Computed values

Task: estimate the optB88-vdW result for a neutral missing Al atom (VAl) (site 3 of 3) in InGaAl₃N₅ (Cm) (30-atom host supercell).
Answer: total magnetization of the cell 3 μ_B and maximum local spin moment 0.446 μ_B

Task: estimate the MACE-MPA-0 (machine-learned potential) result for CaSn₂Te₃ (P3̄m1).
Answer: formation enthalpy -0.73 eV/atom

Task: estimate the PET-MAD-S 1.6 (machine-learned potential) result for the (101) facet of BaScP (P4/nmm) (slab thickness = 7.8 Å).
Answer: E_surf 0.90 J/m2

Task: estimate the HISS+SOC result for a 2D slab of Sr₂SnI₆ (C2/m) (number of layers: 2).
Answer: ionization potential (IP) 6.73 eV

Task: estimate the HISS result for the (010) facet of TiRu₆Al₅ (Cmmm) (slab thickness = 12.7 Å) (remark: doubtful: it includes the strain energy of another functional's geometry).
Answer: E_surf 2.51 J/m2

Task: estimate the PBEsol result for a Ge-for-Pb substitution (GePb) (6-fold site) in shandite-type Pd₃Pb₂Se₂ (1 in every 8 substituted).
Answer: N(E) within ~0.4 eV of E_F 0.397 states/eV per atom

Q: What does PET-OMAD-S (machine-learned potential) give for In₃Ga₂P₅ (I4̄m2)?
A: The elastic stiffness coefficient c44 is 45.08 GPa, the ν (Hill average) is 0.287, the empirically estimated Vickers hardness is 5.217 GPa, the isotropic aggregate V_P is 5.034 km s⁻¹, the aggregate shear-wave velocity V_S is 2.750 km s⁻¹ and the Debye temperature derived from elastic moduli is 320.1 K.

Q: What does HISS give for Sc2Cu2Sn (Cmmm)?
A: The calculated energy gap is 0.00 eV.

Task: estimate the rev-vdW-DF2 result for the (112̄0) facet of VWTaC₃ (P3m1) (slab thickness = 9.2 Å) (remark: doubtful: it includes the strain energy of another functional's geometry).
Answer: E_surf 3.17 J/m2

Task: estimate the PBEsol result for the (010) facet of Cu₄ZnAl (C2/m) (slab thickness = 5.2 Å).
Answer: E_surf 1.73 J/m2

Task: estimate the r²SCAN result for Au₇AgIn₂Sn₂ (C2/m).
Answer: N(E) within ~0.4 eV of E_F 0.357 states/eV per atom

Task: estimate the mBEEF result for a neutral Al-on-Ca antisite (AlCa) in Ca₂MgAg₃Al₄ (P4̄m2) (30-atom supercell, elemental reference states) (remark: doubtful: it includes the strain energy of another functional's geometry).
Answer: E_form 1.00 eV